Calculated properties

Formula  Space group  Theory  Result
Sr2PtAg3Sn4  P-4m2, no. 115  DFT (r2SCAN)  reflectance (450 nm) 43 %; reflectance (550 nm) 49 %; reflectance (633 nm) 62 %; reflectance (650 nm) 64 %
CaBi6O4(AsO4)4  P-1, no. 2  DFT (r2SCAN)  electrons per atom (filled shells, As 4p) 1.2; band centre from the valence band top (filled shells, As 4p) -4.66 eV; electrons per atom (filled shells, O 2p) 5.0; band centre from the valence band top (filled shells, O 2p) -2.38 eV
Li2CoCrS4  C2/m, no. 12  hybrid DFT (HSE06)  calculated band gap 1.86 eV
NaPuCl6  Fm-3m, no. 225  hybrid DFT (HSE06)  calculated least direct gap 2.03 eV
Sr16Ru15O48  P-1, no. 2  DFT (r2SCAN)  volume 12.3 Å³ per atom
LaZr2Zn  P4mm, no. 99  DFT (r2SCAN)  electrons per atom (filled shells, La 5d) 2.7; band centre from the Fermi level (filled shells, La 5d) -1.40 eV; electrons per atom (filled shells, La 4f) 0.2; band centre from the Fermi level (filled shells, La 4f) -0.84 eV; electrons per atom (filled shells, Zr 4d) 3.1; band centre from the Fermi level (filled shells, Zr 4d) -1.46 eV
Ba3CrTa2O9  C2/m  r2SCAN+U  elastic constant (C11) 223 GPa; elastic constant (C12) 89.8 GPa; elastic constant (C13) 81.3 GPa; elastic constant (C22) 291 GPa; elastic constant (C23) 92.5 GPa; elastic constant (C33) 269 GPa
InP5  Pmc2_1, no. 26  r2SCAN+rVV10 shifted to the HSE06 gap  refractive index at long wavelengths 4.06; electronic permittivity 16.5; refractive index at 589 nm 4.66; birefringence at long wavelengths 0.414; birefringence at 589 nm 0.530; onset of direct absorption at 1 per μm 1.20 eV